crystal  system  method  remark  configuration-coordinate difference ΔQ between the q = 0 and q = -1 equilibrium geometries [amu^½ Å]  largest shift in atomic position between the relaxed 0 and -1 charge states [angstrom]
monoclinic hafnium oxide  Ir_i center, μ_tot(q = 0) = 1 μB, μ_tot(q = -1) = 0 μB, q = 0 in a metastable atomic configuration  r2SCAN  one charge is never the lowest (negative U)  2.74  0.15